At the GGA-PBEsol level, Cs4Rb2OTe2 (space group C2/m, #12) shows a static dielectric constant ε_0 of 11.5.
Measurements on unstrained Bi2O3 (P21/c) find a static permittivity of 18.2 (298 K, at 2 MHz). According to GGA-PBEsol, epsilon-bismuth oxide (space group Pccn, #56) (-1.5% biaxial strain in the (100) plane) has a static dielectric constant ε_0 of 25.1.
According to r²SCAN, NaLa2TaO6 (space group P21/c, #14) (-2.4% biaxial strain in the (010) plane) has a static dielectric constant ε_0 of 23.5.
According to GGA-PBEsol, Cs2PdTe2 (space group Immm, #71) has a static dielectric constant ε_0 of 10.8.
According to GGA-PBEsol, NaGaSnS4 (space group I-4, #82) has a static dielectric constant ε_0 of 8.4.
Measurements on AlNbO4 (C2/m) find a static permittivity of 12 (ceramic, at microwave frequency). According to r²SCAN, aluminum niobate (space group F-43m, #216) has a static dielectric constant ε_0 of 3.8.
At the GGA-PBEsol level, BaYAgSSe2 (space group Cmcm, #63) shows a static dielectric constant ε_0 of 16.3.
According to r²SCAN+D3(BJ), ZnSc2SnN4 (space group I-4, #82) (on the lattice of ZnAl2SnN4) has a static dielectric constant ε_0 of 10.0.
According to GGA-PBEsol, NaLiBeS2 (space group Ima2, #46) has a static dielectric constant ε_0 of 15.2.
According to r²SCAN, BeZnSe2 (space group P-4m2) has a static dielectric constant ε_0 of 8.6.
According to GGA-PBEsol, Cs2TaNbO6 (space group R3m, #160) has a static dielectric constant ε_0 of 16.0.
According to GGA-PBEsol, KLiMgTe2 (space group Cm, #8) has a static dielectric constant ε_0 of 8.1.
According to GGA-PBEsol, Cs2MoO2S2 (space group C2/c, #15) (-1.2% biaxial strain in the (001) plane) has a static dielectric constant ε_0 of 6.4.
According to GGA-PBEsol, CsRbGeBr4 (space group I4mm) (-1% biaxial strain in the (110) plane) (remark: doubtful) has a static dielectric constant ε_0 of 28.2.
At the GGA-PBEsol level, RbLiCl2 (space group P4/nmm, #129) (+1.6% uniaxial strain along [001]) shows a static dielectric constant ε_0 of 7.7.
At the r²SCAN level, BaSi6N8O (space group Imm2, #44) (-2.4% biaxial strain in the (001) plane) shows a static dielectric constant ε_0 of 11.0.
According to GGA-PBEsol, MgZnSeS (space group Pna21, #33) has a static dielectric constant ε_0 of 8.3.
According to GGA-PBEsol, CsB2NbO6 (space group R-3m, #166) has a static dielectric constant ε_0 of 11.7.
At the GGA-PBEsol level, ZnAlBO4 (space group I-4, #82) (+1.6% biaxial strain in the (001) plane) shows a static dielectric constant ε_0 of 7.3.
According to GGA-PBEsol, ScPO4 (space group Cmmm) (remark: doubtful) has a static dielectric constant ε_0 of 27.0.
At the r²SCAN level, ZnHfO3 (space group R3c, #161) shows a static dielectric constant ε_0 of 27.9.
According to GGA-PBEsol, Ba4MgSe5 (space group R-3m, #166) has a static dielectric constant ε_0 of 16.2.
At the r²SCAN level, zircon lutetium orthovanadate (+2% uniaxial strain along [110]) shows a static dielectric constant ε_0 of 11.6.
According to r²SCAN+D4, Ca2CdTe3 (space group P-3m1, #164) (on the lattice of Ca2MgTe3) has a static dielectric constant ε_0 of 16.6.